First-principles data

orthorhombic SrLa3MgAlO8 (space group Amm2) by r²SCAN -> magnetic moment per atom 0.00 Bohr magnetons per atom
CaNiIn4 (space group Cmcm) by r²SCAN -> magnetic moment per atom 0.00 Bohr magnetons per atom
Cs3Cr2Br9 (space group R3m) by PBE -> magnetic moment per atom 0.00 Bohr magnetons per atom
Li4Ga3H12(BH4) (space group Pmm2) by r²SCAN -> magnetic moment per atom 0.00 Bohr magnetons per atom